Calculations on the reaction Ru(tmm)(CO)3* + O* → Ru(tmm)(CO)2* + CO2* on Ru(0001) precovered with 5.0 O per nm² (1.59 nm² cell, tmm: trimethylenemethane) with harmonic transition-state theory on RPBE//rev-vdW-DF2 (remark: may be too fast, as any rise to the separated fragments isn't counted) yield a common logarithm of the rate constant of the forward reaction in s⁻¹ per site, at 200 °C and unit coverages of -1.6, a common logarithm of the rate constant of the forward reaction in s⁻¹ per site, at 300 °C and unit coverages of 0.9 and a common logarithm of the rate constant of the forward reaction in s⁻¹ per site, at 400 °C and unit coverages of 2.7.
With harmonic transition-state theory on optB88-vdW//rev-vdW-DF2, we obtain for the reaction Mo(CH2CHCH2)Cp(CO)2* → Mo(CH2CHCH2)(CO)2* + (Cp)* on Mo(110) precovered with 11.4 H per nm² (cell cross-section 1.75 nm^2) (remark: the same calculation in rev-vdW-DF2 missed its lab check on clean surfaces' barriers; an adsorbed state may be short-lived; a lower path may have been missed; only an estimate, as no saddle converged; may be too fast, as any rise to the separated fragments isn't counted; DFT didn't follow the whole path) a log10(kf/s⁻¹) at 200 °C of -22.5, a log10(kf/s⁻¹) at 300 °C of -16.1 and a log10(kf/s⁻¹) at 400 °C of -11.6.
With harmonic transition-state theory on RPBE//rev-vdW-DF2, we obtain for the reaction Rh(acac)3* → Rh(CH3C(O)CHC(CH2)O)(acac)2* + H* on Rh(111) precovered with 5.7 CO per nm² (1.57 nm² cell, acac: acetylacetonate) (remark: may be too fast, as any rise to the separated fragments isn't counted; the reactant is unbound in this method, so this means little) a log10(kf/s⁻¹) at 200 °C of 9.6, a log10(kf/s⁻¹) at 300 °C of 10.2 and a log10(kf/s⁻¹) at 400 °C of 10.6.